With GGA-PBEsol, we obtain for Ca$_{3}$Fe$_{2}$PbO$_{9}$ [P$\bar{3}$m1] (keeping the Ba$_{3}$Fe$_{2}$PbO$_{9}$ lattice) a DOS near E$_{F}$ (about ±0.4 eV) of 0.260 states/eV per atom, a spin polarisation near the Fermi level of -33.77 % and a maximum spin magnetic moment on a single atom of 2.337 Bohr magnetons. With r²SCAN, we obtain for YRhC2 [C2] a DOS near E$_{F}$ (about ±0.4 eV) of 0.203 states/eV per atom.